DFT results

Crystal, Symmetry, Case, Functional, Remark, Result
Ru3CuAl6, Amm2, "(010) surface, 8.7 Å film", r2SCAN+D3(BJ)-ATM, -, "near-Fermi-level density of states (DOS, window half-width ≈ 0.2 eV) 0.382 states/eV per atom"
NiCu4Al2, R3m, "(11-20) surface, 6.6 Å film", EV93, -, "near-Fermi-level density of states (DOS, window half-width ≈ 0.2 eV) 0.462 states/eV per atom"
LuNi, Pnma, -, DFT (PBEsol), -, "near-Fermi-level density of states (DOS, window half-width ≈ 0.2 eV) 0.641 states/eV per atom"
AlCaMg(10-10) surface, P-62m, 13.5 Å film, hybrid DFT (HSE06), doubtful, "near-Fermi-level density of states (DOS, window half-width ≈ 0.2 eV) 0.462 states/eV per atom"
CoIr2Ni, -, "slab cut parallel to the (100) plane, about 7 Å thick, with Fe for the outermost Co", HSE12, doubtful, "near-Fermi-level density of states (DOS, window half-width ≈ 0.2 eV) 0.263 states/eV per atom; spin polarization around the Fermi energy 3.74 %"
MoNb3Ru2(110) surface, P4/mmm, 6.7 Å film, DFT (PBEsol), doubtful, "near-Fermi-level density of states (DOS, window half-width ≈ 0.2 eV) 0.978 states/eV per atom"
Ga4V2Zr(101) surface, I4/mmm, 8.0 Å film, DFT (LDA), -, "near-Fermi-level density of states (DOS, window half-width ≈ 0.2 eV) 0.895 states/eV per atom"
Ga2Mg4Sr(100) surface, Cmmm, 11.3 Å film, hybrid DFT (HSE06), -, "near-Fermi-level density of states (DOS, window half-width ≈ 0.2 eV) 0.446 states/eV per atom"
CoCsF3, P63/mmc, -, DFT (LDA), -, "near-Fermi-level density of states (DOS, window half-width ≈ 0.2 eV) 0.968 states/eV per atom; spin polarization around the Fermi energy -100 %; maximum site-projected spin moment 2.684 μB"
SnTi2, -, "slab cut parallel to the (10-10) plane, about 8 Å thick, with Pb for the outermost Sn", vdW-DF3-opt2, -, "near-Fermi-level density of states (DOS, window half-width ≈ 0.2 eV) 1.206 states/eV per atom"
Au4BaLa, I-4m2, -, HISS, -, "near-Fermi-level density of states (DOS, window half-width ≈ 0.2 eV) 0.443 states/eV per atom"
Al2BIr6(111) surface, Fm-3m, 18.1 Å film, vdW-DF-cx, -, "near-Fermi-level density of states (DOS, window half-width ≈ 0.2 eV) 0.644 states/eV per atom"
Co2Fe2Mn3, R3m, -, DFT (LDA), -, "near-Fermi-level density of states (DOS, window half-width ≈ 0.2 eV) 1.474 states/eV per atom"
In2Sc3Te6(010) surface, C2/m, 12.3 Å film, DFT (LDA), -, "near-Fermi-level density of states (DOS, window half-width ≈ 0.2 eV) 0.448 states/eV per atom"
Ga2Nb3Ti(010) surface, Cmmm, 13.0 Å film, DFT (r2SCAN), -, "near-Fermi-level density of states (DOS, window half-width ≈ 0.2 eV) 0.928 states/eV per atom"
V4C2PS, P-6m2, "(11-20) surface, 7.6 Å film", DFT (PBEsol), -, "near-Fermi-level density of states (DOS, window half-width ≈ 0.2 eV) 0.780 states/eV per atom"
Cu2Pt3W(110) surface, P4/mmm, 7.8 Å film, hybrid DFT (HSE06), -, "near-Fermi-level density of states (DOS, window half-width ≈ 0.2 eV) 0.335 states/eV per atom"
BaScSi, P4/nmm, -, DFT (r2SCAN), -, "near-Fermi-level density of states (DOS, window half-width ≈ 0.2 eV) 0.953 states/eV per atom"
La2Pt6Zn, P-3m1, -, vdW-DF-cx, -, "near-Fermi-level density of states (DOS, window half-width ≈ 0.2 eV) 0.350 states/eV per atom"
Nb2RuTa2(001) surface, I4/mmm, 16.3 Å film, DFT (PBEsol), -, "near-Fermi-level density of states (DOS, window half-width ≈ 0.2 eV) 1.262 states/eV per atom"
L12 titanium trialuminide(111) surface, Pm-3m, 11.4 Å film, r2SCAN+rVV10, -, "near-Fermi-level density of states (DOS, window half-width ≈ 0.2 eV) 0.343 states/eV per atom"
Ca3La2, R-3m, -, r2SCAN+SOC, -, "near-Fermi-level density of states (DOS, window half-width ≈ 0.2 eV) 1.213 states/eV per atom"
InTe4Y5(001) surface, I4/m, 9.1 Å film, r2SCAN+SOC, -, "near-Fermi-level density of states (DOS, window half-width ≈ 0.2 eV) 0.376 states/eV per atom"
DyNi2Si2, I4/mmm, -, MGGAC, -, "near-Fermi-level density of states (DOS, window half-width ≈ 0.2 eV) 0.752 states/eV per atom; spin polarization around the Fermi energy -31.76 %; maximum site-projected spin moment 4.805 μB"
Co5Fe2Ge(100) surface, Pbam, 12.2 Å film, hybrid DFT (HSE06), -, "near-Fermi-level density of states (DOS, window half-width ≈ 0.2 eV) 0.254 states/eV per atom; spin polarization around the Fermi energy -10.02 %; maximum site-projected spin moment 3.344 μB"
C4MoTi2W(010) surface, C2/m, 7.6 Å film, DFT (PBEsol), -, "near-Fermi-level density of states (DOS, window half-width ≈ 0.2 eV) 0.537 states/eV per atom"
AuMoZr2(110) surface, P4/mmm, 9.6 Å film, LDA (VWN), -, "near-Fermi-level density of states (DOS, window half-width ≈ 0.2 eV) 0.956 states/eV per atom"
Au2Mg3Zn4(010) surface, C2/m, 4.3 Å film, hybrid DFT (HSE06), -, "near-Fermi-level density of states (DOS, window half-width ≈ 0.2 eV) 0.374 states/eV per atom"
Bi3La7N2(100) surface, Cmmm, 7.7 Å film, hybrid DFT (HSE06), -, "near-Fermi-level density of states (DOS, window half-width ≈ 0.2 eV) 0.706 states/eV per atom"
Ca2PPt(010) surface, Amm2, 8.6 Å film, DFT (r2SCAN), -, "near-Fermi-level density of states (DOS, window half-width ≈ 0.2 eV) 0.440 states/eV per atom"
AuIn8, I4/mmm, "(100) surface, 9.8 Å film", hybrid DFT (HSE06), -, "near-Fermi-level density of states (DOS, window half-width ≈ 0.2 eV) 0.319 states/eV per atom"
CaPd5Sc4(110) surface, P4/mmm, 7.0 Å film, r2SCAN+D3(BJ)-ATM, -, "near-Fermi-level density of states (DOS, window half-width ≈ 0.2 eV) 0.602 states/eV per atom"